orthorhombic Li2SiOS2 (space group No. 36); HSE06; computed direct gap Eg^dir 4.79 eV; computed Eg^SOC 4.79 eV
tetragonal Sr3BaS4 (space group No. 123); HSE06; computed direct gap Eg^dir 3.27 eV; computed Eg^SOC 3.22 eV